## (201) olivine-type Cd₂GeO₄ surface (Pnma, orthorhombic)
r²SCAN+rVV10 results
E_surf: 1.18 J m⁻²